First-principles data

r2SCAN predicts that vanadium at the Se position in AgGaSe<sub>2</sub>O<sub>8</sub> in C2/m, #12 (1-in-8 replacement) has a net spin magnetisation per cell of 1 μ_B and a largest atomic spin magnetic moment of 0.230 μ_B.

AM05 predicts that the neutral Ge vacancy (V<sub>Ge</sub>) (6-fold site) in ordered Sn<sub>0.5</sub>Ge<sub>1.5</sub>SiN<sub>4</sub> in C2/m, #12 (supercell size: 28 atoms) (remark: doubtful: the moment doesn't fit the electron count, so bands are partly filled on this k-mesh) has a net spin magnetisation per cell of 2.401 μ_B and a largest atomic spin magnetic moment of 0.422 μ_B.

r2SCAN-L predicts that Rh at the vanadium position (Rh<sub>V</sub>) (site 2 of 3) in Ba<sub>2</sub>V<sub>3</sub>O<sub>9</sub> in P2<sub>1</sub>, #4 (1-in-6 replacement) has a net spin magnetisation per cell of 2 μ_B and a largest atomic spin magnetic moment of 0.882 μ_B.

LDA predicts that Ti at the Sc position (Ti<sub>Sc</sub>) in ScGaAlN<sub>3</sub> in P3m1, #156 (1-in-4 replacement) (remark: doubtful) has a net spin magnetisation per cell of 0.000 μ_B and a largest atomic spin magnetic moment of 0.000 μ_B.

revPBE0 gives Pb at the Ga position (Pb<sub>Ga</sub>) in KGaPo<sub>2</sub> in I4/mcm, #140 (1-in-8 replacement) (remark: doubtful) a net spin magnetisation per cell of 1 μ_B.

PBEsol gives the neutral Li vacancy (V<sub>Li</sub>) in RbLiSe in P4/nmm, #129 (supercell size: 24 atoms) (remark: doubtful: the moment doesn't fit the electron count, so bands are partly filled on this k-mesh) a net spin magnetisation per cell of 0.873 μ_B and a largest atomic spin magnetic moment of 0.108 μ_B.

PBEsol predicts that Sb at the Te position (Sb<sub>Te</sub>) in InBiTe in Pnma, #62 (1-in-8 replacement) (remark: doubtful) has a net spin magnetisation per cell of 0.328 μ_B and a largest atomic spin magnetic moment of 0.051 μ_B.

LDA gives the neutral As vacancy (V<sub>As</sub>) (site 1 of 3) in Al<sub>6</sub>PAs<sub>5</sub> in P-4m2, #115 (supercell size: 48 atoms) (remark: doubtful) a net spin magnetisation per cell of 0.926 μ_B.

r2SCAN predicts that Cl at the O position (Cl<sub>O</sub>) in fluorite PuO<sub>2</sub> (1-in-16 replacement) has a net spin magnetisation per cell of 33 μ_B and a largest atomic spin magnetic moment of 4.324 μ_B.

TASK predicts that Li at the Mg position (Li<sub>Mg</sub>) in MgO<sub>2</sub> in Pa-3, #205 (1-in-16 replacement) has a net spin magnetisation per cell of 0.999 μ_B and a largest atomic spin magnetic moment of 0.077 μ_B.

HSE06 predicts that Cl at the Te position (Cl<sub>Te</sub>) (site 3 of 4) in WMo<sub>2</sub>VTe<sub>8</sub> in Pmm2, #25 (1-in-16 replacement) has a net spin magnetisation per cell of 1 μ_B and a largest atomic spin magnetic moment of 1.840 μ_B.

vdW-DF2 gives a neutral native Cs interstitial (Cs<sub>i</sub>) in Cs<sub>2</sub>SnCl<sub>6</sub> in P-3m1, #164 (supercell size: 27 atoms) (remark: doubtful: the moment doesn't fit the electron count, so bands are partly filled on this k-mesh) a net spin magnetisation per cell of 0.893 μ_B and a largest atomic spin magnetic moment of 0.267 μ_B.

PBEsol+U gives S at the F position (S<sub>F</sub>) in LaCrF<sub>6</sub> in Fm-3m, #225 (1-in-24 replacement) (remark: doubtful) a net spin magnetisation per cell of 11 μ_B and a largest atomic spin magnetic moment of 2.818 μ_B.

r2SCAN+rVV10 gives Se at the Br position (Se<sub>Br</sub>) in Sn<sub>3</sub>Br<sub>2</sub>I<sub>4</sub> in P-3m1, #164 (25% Se doping) (remark: doubtful: the moment doesn't fit the electron count, so bands are partly filled on this k-mesh) a net spin magnetisation per cell of 0.520 μ_B and a largest atomic spin magnetic moment of 0.221 μ_B.

PBEsol gives Ir at the Ge position (Ir<sub>Ge</sub>) in Bi<sub>2</sub>Ge<sub>3</sub>O<sub>9</sub> in P6<sub>3</sub>/m, #176 (1-in-6 replacement) a net spin magnetisation per cell of 1 μ_B and a largest atomic spin magnetic moment of 0.392 μ_B.

r2SCAN gives Sr<sub>3</sub>Hf<sub>3</sub>HO<sub>8</sub> in I4, #79 (long dopant–dopant distance) (remark: doubtful: the moment doesn't fit the electron count, so bands are partly filled on this k-mesh) a net spin magnetisation per cell of 1.25 μ_B and a largest atomic spin magnetic moment of 0.105 μ_B.

r2SCAN+D3(BJ) gives Si substituting for S in 2H-WS2 in P63/mmc (1 in 16) (remark: doubtful: the moment doesn't fit the electron count, so bands are partly filled on this k-mesh) a net spin magnetisation per cell of 0.875 μ_B and a largest atomic spin magnetic moment of 0.284 μ_B.

r2SCAN gives the neutral Cl vacancy (V<sub>Cl</sub>) in Eu<sub>2</sub>H<sub>3</sub>Cl in P-3m1, #164 (supercell size: 24 atoms) (remark: doubtful) a net spin magnetisation per cell of 56.88 μ_B and a largest atomic spin magnetic moment of 6.753 μ_B.

r2SCAN0 predicts that Sn at the Bi position (Sn<sub>Bi</sub>) in Sr<sub>3</sub>Bi<sub>2</sub> in P-3m1, #164 (1-in-12 replacement) has a net spin magnetisation per cell of 1 μ_B and a largest atomic spin magnetic moment of 0.378 μ_B.

mBEEF predicts that As at the O position (As<sub>O</sub>) (next to 2 Ge and 1 Si) in ordered Ge<sub>0.5</sub>Si<sub>0.5</sub>O<sub>2</sub> in Cmmm, #65 (1-in-32 replacement) has a net spin magnetisation per cell of 1 μ_B and a largest atomic spin magnetic moment of 0.421 μ_B.

rVV10 predicts that a neutral C-on-N antisite in C3N in Cmmm (32-atom cell) (remark: doubtful: the moment doesn't fit the electron count, so bands are partly filled on this k-mesh) has a net spin magnetisation per cell of 0.527 μ_B and a largest atomic spin magnetic moment of 0.091 μ_B.

LAK predicts that a neutral Tl vacancy in Na2TlInS4 in P2/m (32-atom cell) has a net spin magnetisation per cell of 3 μ_B and a largest atomic spin magnetic moment of 0.269 μ_B.

TASK predicts that a neutral I-on-Te antisite (I<sub>Te</sub>) (next to 1 Cr and 2 Te) in CrTe<sub>2</sub>I in C2/m, #12 (supercell size: 24 atoms) (remark: doubtful: the moment doesn't fit the electron count, so bands are partly filled on this k-mesh) has a net spin magnetisation per cell of 16.26 μ_B and a largest atomic spin magnetic moment of 3.321 μ_B.

PBEsol predicts that a neutral Mn-on-Ge antisite (Mn<sub>Ge</sub>) in Ba<sub>3</sub>MnGe<sub>2</sub>O<sub>8</sub> in P-3m1, #164 (supercell size: 28 atoms) has a net spin magnetisation per cell of 13 μ_B and a largest atomic spin magnetic moment of 3.575 μ_B.